First-principles data

A Sc-for-Hf substitution adjacent to a W-for-Hf substitution in monoclinic HfO$_2$ (charge +2, spin 1/2, about C1 symmetry, nucleus: Hf with 7 O at 2.03 to 2.20 Å, 2.14 Å from the atom with the most spin) was studied in DFT-HSE06 (remark: the isotropic part lacks core polarization), where its ¹⁷⁷Hf HFC principal value A$_{ii}$ (lowest in magnitude) equals -17.2 MHz, its principal component of A(¹⁷⁷Hf) with the second-largest magnitude equals -18.4 MHz and its largest-magnitude principal value of the ¹⁷⁷Hf hyperfine tensor equals -20.2 MHz.